{"formula": "insertion NbI5(g) + SiCl2(g) → Nb(SiCl2I)I4(g)", "xc": "ωB97X-D3(BJ)", "remark": "the bond is only partly broken in the product", "q_Hirshfeld(Nb) in the product [e]": 0.38, "q_Hirshfeld(Si) in the product [e]": 0.14}